Computed values

- a Ga vacancy with added 2 H near the interface of Al2O3 on GaN(0001), 3.4 Å into the GaN from interface 1, the Ga face, (0001), of GaN against Al2O3: DFT-HSE06 (remark: one site in one model; not checked against measurements) binding energy (positive if bound) relative to 2 separate atoms of interstitial H 5.1 Å into the GaN (Fermi level at the CBM of GaN) 6.17 eV